DFT results

MnIn2Zr2Se6 (C2/m)
functional: r2SCAN+rVV10
B0: 36 GPa

Sr₂PdPt₄Ge₃ (P4̄m2)
functional: DFT-r2SCAN
B0: 113 GPa